Calculated properties

When an O atom (bonded to 2 In and 1 Ga; 3.61 Å from the defect) at interstitial H (charge -1; as H on metal; nearest metals Zn at 1.7 Å, In at 1.8 Å, Zn at 2.9 Å, Ga at 3.2 Å and In at 3.4 Å) in amorphous InGaZnO4 (cooled at 270 K/ps) is calculated with DFT-r2SCAN (remark: not checked against measurements; a learned potential made the glass; usually not the lowest form at this charge; includes a lasting rearrangement of the glass; without the cell's charged background, about 0.2 eV higher per unit of positive charge; with the core hole its sign may differ), the initial-state O 1s binding energy relative to the average for oxygen in the defect-free film is 0.17 eV and the O 1s binding energy shift in the initial-state approximation, relative to the same atom without the defect is 0.03 eV.